When the (110) surface of Nb2CrMn in Fm-3m (4.3 Å film) is calculated with PBEsol, the work function is 4.5 eV.

When the (11-20) surface of Hf3NbC2Si2 in No. 156 (slab thickness = 8.0 Å) is calculated with r2SCAN, the work function is 3.5 eV.